Calculated properties

## KZnP [P-6m2], (11-20) surface, 10.1 Å film
LDA results
valence band maximum below the vacuum level: 3.68 eV

## (10-11) SrAl<sub>2</sub>Ge<sub>2</sub>O<sub>8</sub> surface [#147], 11.9 Å thick
LDA results
valence band maximum below the vacuum level: 6.24 eV

## (100) InGa<sub>2</sub>P<sub>3</sub> surface [#12], 11.9 Å thick
HSE06 results
valence band maximum below the vacuum level: 5.04 eV

## (11-20) SrIrGaO<sub>6</sub> surface [#149], 5.1 Å thick
r2SCAN results
valence band maximum below the vacuum level: 6.29 eV

## (11-20) CaAl2Si2-type BaMg<sub>2</sub>As<sub>2</sub> surface, 11.2 Å thick
LDA results
valence band maximum below the vacuum level: 3.84 eV

## (010) Cd<sub>5</sub>S<sub>3</sub>Se<sub>2</sub> surface [#8], 6.3 Å thick
HSE06@PBE results
valence band maximum below the vacuum level: 6.38 eV

## (11-20) MgHgS<sub>2</sub> surface [#166], 5.9 Å thick
WC results
valence band maximum below the vacuum level: 5.20 eV

## RbNaMgO<sub>2</sub>, slab cut parallel to the (001) plane, thickness t ≈ 9 Å (ordered-cell indices), K substitution at the outermost Rb sites
PBEsol results
valence band maximum below the vacuum level: 3.72 eV

## Sb<sub>3</sub>AsS<sub>6</sub>, neutral S vacancy (site 5 of 6) in a sheet, 40 atoms per supercell
HSE06 results
remark: doubtful
valence band maximum below the vacuum level: 5.58 eV

## (110) LaCN<sub>2</sub>F surface [#11], 9.4 Å thick
HISS results
valence band maximum below the vacuum level: 6.45 eV

## Zn2Sn2GeO8 [C2/m], (100) surface, 15.6 Å film
PBEsol results
valence band maximum below the vacuum level: 7.32 eV

## (11-20) Cd<sub>3</sub>HgTe<sub>4</sub> surface [#156], 6.9 Å thick
HISS results
valence band maximum below the vacuum level: 6.07 eV

## (110) HfMoO<sub>4</sub> surface [#141], 5.3 Å thick
r2SCAN results
valence band maximum below the vacuum level: 4.34 eV

## Cu2SnBr6 [R-3], sheet, 1 layer
HISS results
valence band maximum below the vacuum level: 7.25 eV

## (110) Bi<sub>2</sub>Ge<sub>2</sub>O<sub>7</sub> surface [#12], 11.3 Å thick
PBEsol results
valence band maximum below the vacuum level: 6.20 eV

## CsPb2F5 [I4/mmm], (100) surface, 11.8 Å film
HSE06 results
remark: doubtful: the cell's symmetry or starting geometry may have kept it from a lower structure
valence band maximum below the vacuum level: 5.79 eV

## (100) disodium cyanamide surface [#12], 9.5 Å thick
HSE06 results
valence band maximum below the vacuum level: 4.78 eV

## lithium oxide, slab cut parallel to the (311) plane, ≈14 Å thick, Li → Na substitution at the outermost Li sites
HSEsol results
valence band maximum below the vacuum level: 3.50 eV

## B5PAs3Sb [R3m], (11-20) surface, 3.4 Å film
MS-PBEl results
valence band maximum below the vacuum level: 5.52 eV

## (110) AuO surface [#88], 9.6 Å thick
r2SCAN results
valence band maximum below the vacuum level: 6.37 eV

## MgAl2Se4, In substituting for Al in a sheet, 1 in 8
PBEsol results
valence band maximum below the vacuum level: 4.99 eV

## (11-20) BeCd<sub>3</sub>S<sub>2</sub>Te<sub>2</sub> surface [#160], 6.3 Å thick
HSE06 results
valence band maximum below the vacuum level: 6.09 eV

## (010) BaMgO<sub>2</sub> surface [#62], 8.7 Å thick
MS0 results
valence band maximum below the vacuum level: 3.71 eV

## MgPb2SnSe4 [C2/m], (010) surface, 4.2 Å film
WC results
valence band maximum below the vacuum level: 4.92 eV